Within DFT (PBEsol), Ga3Al4P6As (space group R3m) is found to have a calculated Eg^dir of 1.464 eV.
Mo4SSe6Te (space group Cm) was studied in HSE06+D3(BJ), where its calculated Eg^dir equals 1.417 eV.